According to RPBE ΔSCF on r²SCAN+rVV10 geometries, a surface Ni atom (bonded to H, 6 Al and 4 Ni, and to Al of the adsorbate; 0.1 Å above the adsorbate-free surface's top heavy atom; one of 2 alike) beside intact adsorbed AlH3(NMe3) on clean NiAl(110) surface (adsorbate coverage of 1.08 per nm²) (remark: its lab check passed, but had no case like this) has a Ni 2p3/2 binding energy (referenced to the Fermi level, calibrated to one measured line) of 853.21 eV and a XPS chemical shift of Ni 2p3/2 from the substrate component of 0.33 eV.